DFT (r2SCAN) gives gadolinium-doped wurtzite GaN (8.33% of cation sites) ((0001) film, biaxial strain ε = -3%, one quasi-random cation arrangement in a Ga44Gd4N48 cell) (remark: not checked against measurements) a piezoelectrically stiffened longitudinal sound velocity along the c axis of 7.67 km/s.

a collision-limit estimate on CCSD(T)//PBE0-D3(BJ) gives the gas-phase reaction InBr3(NHMe2) → InBr3 + HNMe2 (remark: not checked against measurements) a log10 of the upper limit to the high-pressure-limit rate constant (s⁻¹) at 200 °C of 2.7, a log10 of the upper limit to the high-pressure-limit rate constant (s⁻¹) at 300 °C of 5.5 and a log10 of the upper limit to the high-pressure-limit rate constant (s⁻¹) at 400 °C of 7.4.

DFT (r2SCAN) predicts that the (111) intrinsic stacking fault in rhodium metal in Fm-3m (stretched by 3% perpendicular to the plane, with the work term for that constant stress included) (remark: not checked against measurements) has a fault energy per unit area of 229 mJ/m².

r2SCAN+rVV10 predicts that the reaction Ta-N + H2O → Ta-OH + H-N of one molecule with one Ta-N bond in Ta3N5 (amorphous) (at one 1.93 Å bond selected for low transition-state and product energies, attacked Ta coordinated by 6 N, leaving N by 2 Ta, Ta–N–Ta angle 145°) (remark: barely checked against measurements; a learned potential made the glass; other bonds change too; probably about 0.2 eV too low, to judge by coupled cluster on molecules; the search is unsure in glasses with a metal; the attacked bond doesn't fully break) has an E_TS (vs. free gas + empty glass) of -0.44 eV.

ωB97X-D3(BJ) gives the gas-phase reaction MoO2Br2 + SiH(OSiH3)3 → MoO2(Si(OSiH3)3)Br + HBr (second reactant: a molecular model of a hydride; surface modeled: silica) (remark: a species has a lower, rearranged form) a ΔS_rxn at 298 K and 1 bar of -12.4 J/(mol K) and a ZPE contribution to the enthalpy of reaction of -8.6 kJ mol⁻¹.

RPBE predicts that one Co atom coadsorbed with 0.25 monolayer of C on Ru(0001) (remark: the same calculation in r2SCAN+rVV10 missed its lab check on metal adatoms; the added element's arrangement is assumed) has an E_ad, free-atom reference (negative for exothermic adsorption) of -3.518 eV.

LAK + Landauer transport predicts that the Σ11 (995)/(-3 -3 13)[1-10] asymmetric tilt grain boundary in fcc Cu (remark: the same calculation in r2SCAN missed its lab check; may depend on the cell's size; the boundary changed form in its last relaxation) has an areal resistance of 0.160 fΩ m², an electron reflection coefficient R (mean), (995) side incidence of 15.5 %, an electron reflection coefficient R (mean), (-3 -3 13) side incidence of 15.2 % and a specific Landauer conductance (per unit area) of 0.9577 ×10¹⁵ S/m².

PBE0-D3(BJ)/SMD//B3LYP-D4 predicts that aqueous Si–O bond cleavage by H2O, assisted by H2SO4, in the low-k organosilicate model cluster Si(CH3)(OH)2-OSiH3 (microsolvated by 3 additional H2O, c(preassociated etchant) = 1 mol/L, associative path) (remark: this method missed its lab check) has a Gibbs free energy of activation ΔG‡ at 25 °C for the greatest climb from the reactants or any previously reached minimum of 81.4 kJ mol⁻¹ and a log10 of the Eyring rate constant per bond (s⁻¹) at 25 °C and 1 M preassociated etchant of -1.5.